Simulation summary

| Formula | Symmetry | Case | Functional | Remark | Result |
|---|---|---|---|---|---|
| InGaZnO4 | P2/m | Li on Zn's site next to a vacancy of In, with its cations ordered, in its lowest form at each charge | DD-r²SCAN | the pair may not be bound; the supercell may bias an open shell's anisotropy; not checked against measurements | biaxial strain coefficient of the formation energy ((001) plane, tensile strain positive) in charge state -3, Fermi energy at the valence-band maximum -77 meV/%; formation energy change per unit tensile strain under [100] uniaxial stress, q = -3, EF at the valence band maximum -2 meV/% |
| β-Ga2O3 | C2/m | Pd on Ga's site, in its lowest form at each charge | r2SCAN | the supercell may bias an open shell's anisotropy; not checked against measurements | formation energy sensitivity to equibiaxial tensile strain in the (001) plane for the defect with charge 0, ∂E_form/∂ε -79 meV/%; formation energy change per unit tensile strain under [100] uniaxial stress, defect charge 0 7 meV/% |
| β-Si3N4 | P63/m | B on Si's site next to P on Si's site, in its lowest form at each charge | DD-r²SCAN | the supercell may bias an open shell's anisotropy; not checked against measurements | biaxial strain coefficient of the formation energy ((001) plane, tensile strain positive) in charge state +1, Fermi energy at the valence-band maximum 169 meV/%; rate of change of the formation energy with uniaxial-stress tensile strain along [100], q = +1, Fermi energy at the valence band edge, lowest value over orientations 42 meV/%; strain coefficient of the formation energy (tension positive) for uniaxial loading along [100] with free lateral relaxation, most positive over orientations, charge +1, Fermi level at EV 56 meV/% |
| α-quartz SiO2 | P3221 | Fe on Si's site, in its lowest form at each charge | DD-r²SCAN | the supercell may bias an open shell's anisotropy; not checked against measurements | biaxial strain coefficient of the formation energy ((001) plane, tensile strain positive) in charge state -1, Fermi energy at the valence-band maximum -70 meV/%; rate of change of the formation energy with uniaxial-stress tensile strain along [100], q = -1, Fermi energy at the valence band edge, lowest value over orientations -44 meV/%; strain coefficient of the formation energy (tension positive) for uniaxial loading along [100] with free lateral relaxation, most positive over orientations, charge -1, Fermi level at EV -2 meV/% |